Calculated properties

[PBEsol+DMFT] β-iron disilicide: long-time d-shell moment in the paramagnet (maximum over sites) = 0.014 μB, highest instantaneous on-site magnetic moment of the d electrons = 1.556 μB
[HSE06] Pd2Ag7 in P-31m, (0001) surface, 6.9 Å film (remark: doubtful: it includes the strain energy of another functional's geometry): surface formation energy = 0.79 J/m2
[mBEEF] LuCuO2 in P63/mmc, neutral He_i, pure-element reservoirs, 32-atom supercell (remark: doubtful: it includes the strain energy of another functional's geometry): defect formation enthalpy ΔHf = 0.77 eV
[HSE06] YRe4Si2 in P42/mnm: electronic density of states near the Fermi level (within about 0.4 eV) = 0.339 states/eV per atom